According to r2SCAN, Na2LiSb in Fm-3m (remark: doubtful: the cell and its end members may not have kept one structure) has a mixing enthalpy with respect to Fm-3m Li3Sb and Fm-3m Na3Sb of 109.5 meV atom⁻¹.